Computed values

r2SCAN+rVV10 predicts that the reaction Mo(CO)6 → MoC6O6(NH2)* (in which the surface's Si-N bond parts, with what it took from the surface in brackets) at a full inhibitor layer of hexafluoroacetylacetone (enol) (bound by Hhfac + NH2* → C5HO2F6* + NH3; 1.7 per nm²), less one molecule per cell, on a-Si3N4 with 4.3 NH2/nm² and 4.3 NH/nm² (surface cell area 1.16 nm²) (remark: one patch of a glass that a learned potential made; the slab has a lower form) has a Bader charge of the reacting Si atom at the transition state of 3.13 e, a Bader charge of the reacting N atom at the transition state of -1.30 e, a Bader charge of the reacting C atom at the transition state of 0.93 e and a Bader charge of the reacting O atom at the transition state of -1.27 e.

ωB97X-D3(BJ) gives the gas-phase reaction MoCl5 + HOSiH2OSiH2OH → Mo(OSiH2OSiH2OH)Cl4 + HCl (path: proton relay through the neighboring OH; second reactant: a molecular model of a pair of neighbouring silanols; surface modeled: silica) an activation entropy at 298 K and 1 bar relative to the separated reactants on the doublet surface of -227.0 J/(mol K) and a ZPE correction to the doublet barrier height measured from the isolated reactants of 3.6 kJ mol⁻¹.

PBEsol predicts that chromium tetraboride (CrB4) in Immm, no. 71 (structure optimized with r2SCAN, axes chosen so that c > b > a) (remark: the lattice has imaginary phonons at 295 K in one or more functionals) has a ballistic conductance per unit area across the (001) plane of 0.233 ×10¹⁵ S/m², a ballistic conductance per unit area across the (100) plane of 0.123 ×10¹⁵ S/m², a ballistic conductance per unit area across the (010) plane of 0.289 ×10¹⁵ S/m², a ballistic conductance per unit area across the (110) plane of 0.185 ×10¹⁵ S/m², a ballistic conductance per unit area across the (101) plane of 0.161 ×10¹⁵ S/m² and a ballistic conductance per unit area across the (011) plane of 0.261 ×10¹⁵ S/m².

r2SCAN predicts that an In atom (neighbours O at 2.05, 2.10, 2.13, 2.18 and 2.18 Å; nearest metal Zn at 3.05 Å; 4.47 Å from the defect) at an O vacancy (charge +1; the missing O was bonded to 1 In and 2 Ga; nearest metals In at 1.4 Å, Ga at 1.8 Å, Ga at 3.2 Å, Ga at 3.3 Å and Ga at 3.4 Å) in amorphous InGaZnO_x (In/Ga/Zn molar ratio 1/4/1) (remark: not checked against measurements; a learned potential made the glass; this method's Ga and In couplings were 30 to 70% too small in two measured radicals; the isotropic part lacks core polarization; this form is never the stable one in HSE06) has an isotropic hyperfine interaction with the indium-115 nucleus of 36.6 MHz, a principal ¹¹⁵In hyperfine coupling constant of least magnitude of 34.0 MHz, an A_mid(¹¹⁵In) (hyperfine principal value of intermediate magnitude) of 34.4 MHz and a ¹¹⁵In A-tensor principal value (largest by absolute value) of 41.3 MHz.

LDA gives polar orthorhombic (Pca21) ZrO2 with Sr on 3.12% of the cation sites and compensating vacancies on 1.56% of the O sites (stress-free, one quasi-random Zr31SrO63 cell, uniform polarization reversal with the polar and spacer layers swapping roles) (remark: the same calculation in r2SCAN+rVV10 missed its lab check; real films switch at far lower fields) an intrinsic coercive field from the maximum slope of the switching path, forward of 8.4 MV/cm and a homogeneous-switching coercive field from the path's steepest slope, backward of 6.5 MV/cm.

optB88-vdW//r2SCAN+rVV10 gives a full inhibitor layer of benzenethiol (bound by PhSH → C6H5S* + ½ H2) on clean (100) surface of TiN (1.78 nm² slab cell, inhibitor loading 2.8 molecules/nm²) (remark: r2SCAN+rVV10 missed its lab check on layers' densities and losses) an average ΔE of reaction per molecule of -1.93 eV and a ΔE for re-adding the most weakly bound molecule to the layer of -1.52 eV.

HSE06 predicts that a Ga_{i} center in rutile tin dioxide in P4_2/mnm, no. 136 (lowest-energy structure on the migration pathway) (remark: not checked against measurements) has a relaxation volume in charge state +3 with the Fermi level at the valence band maximum of 10.2 Å^3 and a relaxation volume for q = +3, EF at the CBM of 36.6 Å^3.

r2SCAN+rVV10 predicts that a free-standing (-111) film of 5 cation layers cut from monoclinic (P21/c) Hf0.5Zr0.5O2 (Hf and Zr in alternate planes, with 1 × (O replaced by 2 F) on each face per 44 Å² cell) (remark: not checked against measurements; the k-mesh can miss a band edge) has an E_vac − E_VBM at the surface with the higher E_vac of 7.47 eV, a depth of the valence band maximum below the lower of the two surface vacuum levels of 7.39 eV, an electron affinity of the surface with the higher vacuum level of 3.06 eV, an electron affinity of the surface with the lower vacuum level of 2.98 eV and a theoretical bandgap (counting any surface states) of 4.41 eV.

RPBE + transition-state theory with r2SCAN vibrations gives HfSi2 in Cmcm (0.2 at.% excess Si) (remark: the same calculation in r2SCAN missed its lab check on diffusion in compounds; a lower path may exist) an Ea of the net-transport (non-tracer) diffusivity of Hf along a at 300 °C of 3.34 eV, a log₁₀ of the a-axis Hf diffusivity for net mass transport (not the tracer diffusivity) in cm²/s at 100 °C of -46.8, a log₁₀ of the a-axis Hf diffusivity for net mass transport (not the tracer diffusivity) in cm²/s at 300 °C of -31.1 and a log₁₀ of the a-axis Hf diffusivity for net mass transport (not the tracer diffusivity) in cm²/s at 400 °C of -26.7.

r2SCAN+rVV10 predicts that a surface O atom (bonded to H and Si, and to Hf of the adsorbate; level with the adsorbate-free surface's top heavy atom) beside the adsorbed product of the step O-HfCl3* + O → O-HfOCl2* + Cl (earlier: HfCl4 binds at O-H and loses Cl as HCl) on (101)-oriented α-cristobalite SiO2 with a single-silanol surface concentration of 4.9 × 10¹⁴ cm⁻² (surface concentration Γ = 0.61 nm⁻²) (remark: the product may have lower forms) has an internuclear distance of the oxygen-hydrogen bond of 0.97 Å, an internuclear distance of the oxygen-silicon bond of 1.68 Å and a r(O_surf–Hf_ads) of 2.29 Å.

LDA predicts that wurtzite Zn0.67Mg0.33O with Ce on 4.17% of the cation sites and compensating vacancies on 4.17% of the cation sites (stress-free, one quasi-random Zn28Mg16Ce2O48 cell, single domain) (remark: not checked against measurements) has an elastic modulus C11 of 173 GPa, an elastic modulus C12 of 108 GPa, an elastic modulus C13 of 95 GPa, an elastic modulus C33 of 133 GPa and an elastic modulus C44 of 40 GPa.

transition-state theory on r2SCAN+rVV10 (no better than guessing on published processes) predicts that the initial uptake of tetrakis(ethylmethylamido)hafnium after the inhibitor 3-hexyne (100 Pa; a layer with a one-molecule gap in each cell wherever it stays) on bare W(110) versus amorphous SiO2 with 4.1 OH per nm² (precursor at 10 Pa) (remark: this method missed its lab check on sticking probabilities; first steps on ideal surfaces, not a film's selectivity; one patch of a glass that a learned potential made; the slab has a lower form; this approach missed its lab check on selectivity; uptake on SiO2 may be too high; uptake on W(110) is rough) has a log10(R_W(110)/R_SiO2) for uptake at 150 °C of -6.4, a log10(R_W(110)/R_SiO2) for uptake at 250 °C of -7.3 and a log10(R_W(110)/R_SiO2) for uptake at 350 °C of -7.9.